DFT results

vdW-DF3-opt1 run on RbIrS2 in R-3m finished: energy of formation = -0.86 eV/atom
LDA run on Hg3 Pb1 Se1 Te3 in #160 finished: energy of formation = -0.11 eV/atom